Calculated properties

Crystal  System  Method  Remark  Binding energy of the W 4f7/2 photoemission line (zero at the Fermi level, calibrated using one measured line) [eV]  W 4f7/2 BE shift from the substrate signal [eV]  W 4f7/2 BE shift from the substrate line (initial-state part only) [eV]  Final-state (screening) contribution to the W 4f7/2 binding energy shift from the substrate line [eV]
adsorbate-free W(110)  surface W atom (bonded to 10 W, and to 3 C of the adsorbate; 0.1 Å above the adsorbate-free surface's top heavy atom) beside intact adsorbed Mo(C6H6)2, adsorbed at an areal density of 0.88/nm²  r²SCAN ΔSCF on r²SCAN+rVV10 geometries  its lab check passed, but had no case like this; partly dissociated, with a bond stretched by over 18%  31.27  -0.12  -0.02  -0.10